First-principles data

According to SCAN+rVV10, Li$_4$Tl$_2$Al$_2$Se$_3$S$_5$ (#1) (remark: doubtful: it includes the strain energy of another functional's geometry) has an energy of mixing from Li2TlAlSe4 and Li2TlAlS4 in the I-4 structure of 2.502 meV/atom.